Formula, Symmetry, Method, E_form [eV atom⁻¹]
GdPd₆Pt₂Bi, "Amm2, no. 38", DFT (r2SCAN), -0.47
CsYBeSe3, Cmcm, hybrid DFT (HSE06), -1.60